Calculated properties

When F<sub>6</sub>MnSn<sub>2</sub> (space group C2/c) is calculated with r2SCAN+U, the C46 is -3.3 GPa. When C<sub>10</sub>H<sub>9</sub>NO<sub>4</sub> (space group P-1) is calculated with r2SCAN+rVV10, the C44 is 17.2 GPa, the C55 is 4.6 GPa, the C66 is 9.1 GPa, the C14 is -0.5 GPa, the C15 is 1.7 GPa and the C16 is 1.7 GPa. When Bi<sub>3</sub>SSc<sub>5</sub> (space group P6<sub>3</sub>/mcm) is calculated with r2SCAN, the C11 is 150 GPa, the C12 is 56.2 GPa, the C13 is 37.2 GPa, the C33 is 122 GPa and the C44 is 36.2 GPa. We ran r2SCAN+rVV10 on C<sub>8</sub>H<sub>16</sub>CuN<sub>8</sub>Pt (space group P-1) and found that its C24 is -1.5 GPa, its C25 is -1.3 GPa, its C26 is 1.5 GPa, its C34 is 4.0 GPa, its C35 is 5.5 GPa and its C36 is 2.5 GPa. We ran r2SCAN+U on CrLa<sub>2</sub>MgO<sub>6</sub> (space group P-1) and found that its C44 is 81.0 GPa, its C55 is 90.5 GPa, its C66 is 98.8 GPa, its C14 is 22.2 GPa, its C15 is -25.7 GPa and its C16 is -2.9 GPa. We ran r2SCAN+rVV10 on Cr3Te4 (space group C2/m) and found that its C44 is 35.3 GPa, its C55 is 31.6 GPa, its C66 is 27.5 GPa, its C15 is -9.6 GPa, its C25 is 5.8 GPa and its C35 is 4.3 GPa. We ran r2SCAN+rVV10 on SrAl2SnS6 (space group C2/c) and found that its C44 is 32.7 GPa, its C55 is 31.3 GPa, its C66 is 18.8 GPa, its C15 is 2.9 GPa, its C25 is 6.7 GPa and its C35 is -8.1 GPa. We ran r2SCAN+rVV10 on La<sub>2</sub>SbTe (space group Pmmn) and found that its C11 is 99.9 GPa, its C12 is 14.4 GPa, its C13 is 62.3 GPa, its C22 is 150 GPa, its C23 is 14.2 GPa and its C33 is 97.6 GPa.